First-principles data

(100)-oriented K2Cu4S3 surface in C2/m / r2SCAN / IP 1.58 eV
Mn4Ni15Ga in P4/mmm, He at an interstitial site / r2SCAN / interstitial helium binding energy -4.51 eV / volume change on inserting one He atom 7.5 Å³ / change in total magnetization of the cell upon insertion of one He atom 0.42 Bohr magnetons
(001)-oriented ordered Mg0.125Zn0.875O surface in Cm / r2SCAN / H2O adsorption energy at a metal or metalloid cation site -1.17 eV / NH3 adsorption energy at a metal or metalloid cation site -1.23 eV / cation-site adsorption energy of H2O relative to that of NH3 0.06 eV
(10-17)-oriented Li2HfI6 surface in R-3 / r2SCAN+D4 / E_surf 0.12 J/m^2